Simulation summary

gas-phase dissociation tBuOH → CH3C(CH2)(CH3)OH + H, parent molecule: tert-butanol
functional: PBE0-D3(BJ)//ωB97X-D3(BJ)
remark: not checked against measurements
bond dissociation energy (BDE) at 0 K: 4.19 eV

dissociation of gaseous SO into S and O atoms
functional: r2SCAN-D4//ωB97X-D3(BJ)
remark: not checked against measurements
bond dissociation energy (BDE) at 0 K: 5.65 eV

gas-phase dissociation ReO(OMe) → ReO + OCH3
functional: B2GP-PLYP-D3(BJ)//ωB97X-D3(BJ)
remark: not checked against measurements; a ground state's spin is unsure; lacks the spin-orbit correction
bond dissociation energy (BDE) at 0 K: 4.80 eV

gas-phase dissociation HfCl4(NCMe) → HfCl3(NCMe) + Cl, NCMe: acetonitrile
functional: B2GP-PLYP-D3(BJ)//ωB97X-D3(BJ)
remark: not checked against measurements
bond dissociation energy (BDE) at 0 K: 4.78 eV

gas-phase dissociation Ru(CO)3(NCMe) → Ru(CO)2(NCMe) + CO, NCMe: acetonitrile
functional: ωB97M-V//ωB97X-D3(BJ)
remark: not checked against measurements
bond dissociation energy (BDE) at 0 K: 1.54 eV

the gas-phase dissociation SiHClBrI → SiHBrI + Cl
functional: ωB97M-V//ωB97X-D3(BJ)
remark: not checked against measurements
bond dissociation energy (BDE) at 0 K: 4.60 eV

unimolecular decomposition of SiFCl(g) to SiCl(g) and F(g)
functional: ωB97M-V//ωB97X-D3(BJ)
remark: not checked against measurements
bond dissociation energy (BDE) at 0 K: 6.41 eV

unimolecular decomposition of B(SiH₃)Cl₂(g) to B(SiH₃)Cl(g) and Cl(g)
functional: ωB97M-V//ωB97X-D3(BJ)
remark: not checked against measurements
bond dissociation energy (BDE) at 0 K: 5.13 eV